Computed values

At the DFT (r2SCAN) level, LiCu3 in Pm-3m shows an average volume per atom of 11.5 Å3/atom.
According to OFR2, RhPtBi2 in P-3m1 has an average volume per atom of 21.6 Å3/atom.